Computed values

Within MACE-MPA-0 (machine-learned potential), Ag₃AsO₃ in R3c is found to have a Hill shear modulus of 14.80 GPa, a Hill-averaged Young's modulus of 40.48 GPa, an elastic modulus C11 of 58.20 GPa, an elastic modulus C12 of 33.39 GPa, an elastic modulus C13 of 51.23 GPa and an elastic modulus C33 of 122.2 GPa.

Rh2O3(II)-type In₂O₃ (under +3.6% shear between [001] and [010]) was studied in LDA (remark: doubtful), where its orientationally averaged effective hole mass (harmonic average) equals 2.010 m_0.

Within HSE06, IrCu11 in C2/m is found to have a calculated electronic band gap of 0.0 eV.

LiAuAl2Se4 in I-42m was studied in BLYP (remark: without LO-TO splitting), where its highest optical phonon frequency at Γ equals 380 1/cm.

CS₁₄ in R3̄m was studied in MACE-MPA-0+D3(BJ) (machine-learned potential), where its minimum optical phonon frequency ω_min at the Γ point (imaginary modes negative) equals 27.73 1/cm.

the manganese zinc boride MnZnB in Cmmm was studied in PBEsol, where its magnetic moment per atom equals 0.1 μB per atom.

C₅H₉F₄Hg₂NO₂ in P1 was studied in r²SCAN+rVV10 (remark: doubtful: it includes the strain energy of another functional's geometry), where its ΔEf equals -0.7 eV/atom.

ZrTa₂Fe₃ intermetallic in P4/mmm (non-spin-polarized) was studied in LDA (remark: doubtful: it includes the strain energy of another functional's geometry), where its energy relative to the ferromagnetically initialized state equals 2.02 meV per Fe atom.

Ba₄PtOI₂ in P2/m was studied in PBEsol, where its ΔEf equals -1.6 eV/atom.

Within r²SCAN, Ti₄AuTl₃ intermetallic in P4/mmm is found to have a ΔEf of 0.0 eV/atom.

Within MS1, fluorite-type PtSn₂ (-0.75% equibiaxial strain in (111)) is found to have an average DOS within approximately ±0.2 eV of the Fermi level of 0.315 states/eV per atom, an average Fermi velocity of 8.976 10⁵ m/s, an E_strain of 1.420 meV atom⁻¹ and a direction-averaged in-plane stress σip (positive for tension) of -1.139 GPa.

Within GLLB-SC, InSe2 in P1 is found to have a calculated electronic band gap of 1.5 eV.

Within HSE06, the magnesium manganese chloride Mg₂MnCl₆ in C2/m (AFM stacking of FM (010) layers) is found to have a maximum site-projected spin moment of 4.567 Bohr magnetons.

S in Pnnm (+0.8% biaxial strain in the (010) plane) was studied in GW (G0W0@r²SCAN), where its calculated minimum direct band gap equals 3.878 eV.

Within r²SCAN, Hf₂TiSiO₈ in Cmm2 is found to have a length of lattice vector a of 6.481 Å, a b of 6.531 Å, a c of 6.058 Å, a D_calc of 7.264 g/cm³ and a mean nearest-neighbour (NN) spacing of 1.891 Å.

Within LDA, CrCu₂ intermetallic in I4/mmm (remark: not the ground state; doubtful) is found to have an average DOS within approximately ±0.2 eV of the Fermi level of 0.815 states/eV per atom and an average Fermi velocity of 3.489 10⁵ m/s.

Within SevenNet-0 (machine-learned potential), the cesium hafnium fluoride Cs₂HfF₆ in Fm3̄m is found to have a minimum optical phonon frequency ω_min at the Γ point (imaginary modes negative) of -32.51 1/cm.

Within r²SCAN+D3(BJ), C₄H₈N₂O₂Se in P1̄ (-0.5% equibiaxial strain in (010)) is found to have an E_strain of -0.001 meV atom⁻¹ and a direction-averaged in-plane stress σip (positive for tension) of -0.120 GPa.

Within SevenNet-0 (machine-learned potential), Co₈PtIr intermetallic in P3m1 is found to have a volume of 12 Å3/atom.

Within CHGNet 0.3.0 (machine-learned potential), the lead molybdenum fluoride PbMoF₆ in P312 (under uniaxial strain of -3% in the [0001] direction) is found to have a volume of 18 Å3/atom.

NaLaTi2O6 in P4/mmm was studied in r²SCANh, where its calculated electronic band gap equals 3.3 eV.

C5H4N2O3Te2 in P-1 was studied in r²SCAN+D3(BJ) (remark: doubtful), where its me* equals 2.20 m_0.

Within SCAN+rVV10, C₂₂H₃₂Se₄ in P1̄ (remark: doubtful: it includes the strain energy of another functional's geometry) is found to have a ΔEf of -0.1 eV/atom.

Within r²SCAN+D3(BJ), CBr₃F₃Ge in C2/m (under 3 GPa pressure) is found to have a me* of 1.40 m_0.